First-principles data

## tetragonal ordered Mg₀.₅Hg₀.₂₅Zn₀.₂₅S in I4̄2m, #121, (100)-oriented surface, 5.7 Å film
HSE06 results
mean distance to the nearest neighbour: 2.302 Å
distance between the film's outermost nuclei: 6.787 Å
shortest distance between two atoms: 2.143 Å

## monoclinic tantalum tungsten molybdenum sulfide TaW₂MoS₈ in Cm, #8, phosphorus at the sulfur position (P_S) (site 1 of 8), 1 in 32
LDA results
remark: doubtful: it includes the strain energy of another functional's geometry
substitution energy: 1.99 eV